formula; system; method; remark; result
reaction Ti(N(CH3)2)3(Cp)* → Ti(N(CH3)2)3* + (Cp)* on Si-terminated C54-TiSi2(111) precovered with 2.8 (Cp) per nm²; lateral cell area: 1.82 nm²; rev-vdW-DF2; -; "transition-state Ti–C bond length for the bond being broken 3.09 Å; transition-state imaginary-mode wavenumber with immobile slab atoms, sign dropped 54 cm⁻¹; net Bader charge of the adsorbate at the transition state 0.03 e; ZPE correction to Ea,fwd -0.03 eV"
amorphous indium gallium zinc oxide with an atomic ratio of In:Ga:Zn = 1:2:1; "O atom (bonded to 1 In, 1 Ga and 1 Zn; 3.17 Å from the defect) at an O vacancy (charge 0; the missing O was bonded to 1 In and 2 Ga; nearest metals Ga at 1.6 Å, Ga at 1.6 Å, In at 2.9 Å, Ga at 3.1 Å and Zn at 3.1 Å)"; r2SCAN meta-GGA; "not checked against measurements; a learned potential made the glass; with the core hole its sign may differ"; "ΔEB(O 1s, initial state) with respect to the pristine-film O average -0.06 eV; defect-induced initial-state shift in the O 1s binding energy of the same atom 0.05 eV"